Computed values

Q: What does rVV10 give for C9H14F6N2O4 (P2_1, No. 4)?
A: The first-shell ⟨d⟩ at the F site is 1.368 Å.